According to DFT (PBEsol), a Sb-for-Se substitution in BaYAgS₂Se [Cmcm] (1 in 6) (remark: doubtful: the moment doesn't fit the electron count, so bands are partly filled on this k-mesh) has a total spin moment ms of the cell of 0.750 μB and a maximum local spin moment of 0.160 μB.
According to GW (G0W0 from HSE06), an As-for-N substitution in RuCd₂C₆N₆ [P3̄1m] (16.7% As) has a calculated largest energy gap near the Fermi level of 4.671 eV and a calculated gap between the highest occupied and lowest unoccupied levels of 4.671 eV.
According to DFT (PBEsol), a C-for-N substitution (next to 4 Al) in Ga₂Al₃N₄P [I4̄m2] (1 in 20) has a density of electronic states g(E) within roughly 0.4 eV on either side of the Fermi level of 0.073 states/eV per atom.
According to DFT-LDA, Mg₇HgS₂Te₆ [Pm] has a hole effective mass (harmonic mean over directions) of 0.382 m₀.
At the DFT (PBEsol) level, a neutral Sr vacancy defect (site 2 of 2) in Sr₃Cu₄As₄ [P3̄m1] (33-atom cell) shows a density of electronic states g(E) within roughly 0.4 eV on either side of the Fermi level of 0.404 states/eV per atom.
According to HSE06 hybrid DFT, a Hg-for-Au substitution (4-fold site) in Ba₂PdAu₃Zn₄ [P4̄m2] (1 in 12) has a density of electronic states g(E) within roughly 0.4 eV on either side of the Fermi level of 0.410 states/eV per atom.
According to HSE03, the (010) MgNiIn surface [Pnma] (6.4 Å film) (remark: doubtful) has a density of electronic states g(E) within roughly 0.2 eV on either side of the Fermi level of 0.561 states/eV per atom.
According to HISS, BaNiCu₂ [R3̄m] has a density of electronic states g(E) within roughly 0.2 eV on either side of the Fermi level of 0.348 states/eV per atom and a Fermi velocity averaged over the Fermi surface of 6.700 10⁵ m/s.
According to WC, the (0001) surface of Mn [P63/mmc] (5.9 Å film) has a density of electronic states g(E) within roughly 0.2 eV on either side of the Fermi level of 1.851 states/eV per atom.
According to SCAN+rVV10, a Ge-for-Si substitution (next to 7 Hf, 1 Ni and 1 Si) in Hf₃NiSi₃ [C2/m] (1 in 18) (remark: doubtful: it includes the strain energy of another functional's geometry) has a substitutional energy of 0.22 eV.
At the r2SCAN meta-GGA level, MgCu₃O₄ [Cmmm] shows a mean atomic volume of 9.7 Å^3/atom.
According to r2SCAN meta-GGA, a Fe-for-Cu substitution in CuCr₂Te₄ [I4₁/amd] (1 in 4) (remark: doubtful) has a density of electronic states g(E) within roughly 0.4 eV on either side of the Fermi level of 0.298 states/eV per atom, a spin polarization near the Fermi level of 17.40 % and a total spin moment ms of the cell of 26.04 μB.
At the r2SCAN meta-GGA level, K2CdPbO4 [P2/m] shows a heat of formation of -1.41 eV per atom.
According to EV93, the (110) surface of MgLa4Cu [P4/mmm] (10.4 Å film) has a density of electronic states g(E) within roughly 0.2 eV on either side of the Fermi level of 1.423 states/eV per atom.
According to DFT (PBEsol), the (10-10) surface of Sc3Pt4In [R-3m] (4.0 Å film) has a surface formation energy of 1.55 J m⁻².
According to DFT-LDA, TiInAl₂N₄ [Pm] has a calculated bandgap energy of 0.00 eV.